First-principles data

| Compound | Symmetry | Method | Calculated band gap [eV] | measured |
|---|---|---|---|---|
| zinc fluoride | Fm-3m | HSE06@PBE | 5.78 | ZnF2 (P42/mnm): band gap 7.0 eV |